At the r2SCAN+rVV10 level, the etch step *ReBr + *Br → ReBr2(g) (the Re is an adatom, and takes Br from the terrace) on Re(0001) with its terrace covered by 3.8 Br per nm² (1.05 nm² supercell) shows a Re-Br distance at the transition state (a bond that the reaction forms) of 2.64 Å, a Re-Br distance at the transition state (a bond that the reaction breaks, shortest of 3) of 3.13 Å, a Re-Br distance at the transition state (a bond that the reaction breaks, longest of 3) of 4.95 Å and a lower bound on the transition state's imaginary frequency of 32 cm-1.